- Pd$_{2}$Nb in Immm, No. 71: r2SCAN+SOC N(E) within ~0.2 eV of E$_{F}$ 0.593 states/eV per atom, avg. Fermi velocity v$_{F}$ 5.644 10⁵ m/s
- monoclinic Ga₄TeSeS₂ in Cm: DFT-LDA (remark: doubtful: it includes the strain energy of another functional's geometry) Ga$_{2}$SeS–Ga$_{2}$TeS mixing energy (C2/m endmembers as reference) 8.376 meV atom⁻¹
- Cu$_{6}$PtIrRh$_{4}$ in Cm, No. 8: hybrid DFT (HSE06) N(E) within ~0.4 eV of E$_{F}$ 0.638 states/eV per atom
- ZrHfCO in R3m, No. 160: DFT (r2SCAN) N(E) within ~0.2 eV of E$_{F}$ 0.086 states/eV per atom
- TaNb2C2 in C2/m: hybrid DFT (HSE06) N(E) within ~0.4 eV of E$_{F}$ 0.304 states/eV per atom
- AlSc$_{3}$O in Pm$\bar{3}$m, No. 221: hybrid DFT (HSE06) N(E) within ~0.2 eV of E$_{F}$ 0.511 states/eV per atom
- Li$_{6}$SbAs in P4/mmm, No. 123, 1 + 1 superlattice: DFT (PBEsol) average volume per atom 15.6 A^3/atom
- AlGaAsSb in Cc: DFT (r2SCAN) ΔE$_{f}$ -0.38 eV per atom
- TaCo2 in P-1: DFT (r2SCAN) (remark: doubtful: the cell isn't fully relaxed) N(E) within ~0.4 eV of E$_{F}$ 0.541 states/eV per atom, spin polarization near the Fermi level 15.95 %, maximum site-projected spin moment 1.541 Bohr magnetons
- Sr3Ca3Pt3Ag2Au in C2, +2.4% biaxial strain in the (100) plane, other dimensions held: DFT (PBEsol) N(E) within ~0.4 eV of E$_{F}$ 0.412 states/eV per atom, elastic strain energy 10.58 meV atom⁻¹, mean in-plane stress σ$_{∥}$ (positive = tensile) 2.598 GPa
- Al$_{2}$PtMo in P4/mmm, No. 123, -3% biaxial strain in the (001) plane: HSEsol+SOC (remark: without LO-TO splitting) top zone-centre optical mode 378 1/cm
- AlAgCo$_{2}$ in P3m1, No. 156, -1% uniaxial strain along [1-100]: r2SCAN+rVV10 N(E) within ~0.2 eV of E$_{F}$ 0.437 states/eV per atom, avg. Fermi velocity v$_{F}$ 4.265 10⁵ m/s, spin polarization near the Fermi level -35.98 %, maximum site-projected spin moment 2.081 Bohr magnetons